The etch step (*Ge)SiH(OH)2 + H2O(g) → *GeH + SiH(OH)3(g) (H2O breaking the last Si-Ge back bond) on Ge(111), with one H on each top Ge atom (1.25 nm² cell) was studied in r2SCAN+rVV10 (remark: its k-points omit Γ, so the gap may be too wide), where its position of the slab's lowest empty electronic level after the step and loss of any gaseous product (vacuum level set to zero) equals -3.20 eV. W(NtBu)2(NMe2)2 adsorbed on bare rutile SnO2(110) (molecular adsorption, coverage 0.58 nm⁻²) was studied in RPBE-D3//r2SCAN+rVV10 (remark: not checked against measurements; partly dissociated, with a bond stretched by over 18%; the gap nearly closes, so it's sensitive to the cell and method; depends on the slab's thickness), where its adsorption energy, defined as E(adsorbate/surface) − E(surface) − E(free adsorbate) equals -2.33 eV.